Compound, Case, Method, Remark, "Trap energy ET − EV for the +1/0 transition, with respect to the In0.5Ga0.5As valence band [eV]"
a regular As-As bond with added NH near the interface of Al2O3 on As-terminated In0.5Ga0.5As(001), "1.2 Å into the In0.5Ga0.5As from interface 1, the upper As-terminated (001) face of In0.5Ga0.5As against Al2O3", HSE, one site in one model; a lower structure may be missing; includes a wider rearrangement of the stack; this method missed its lab check, 0.02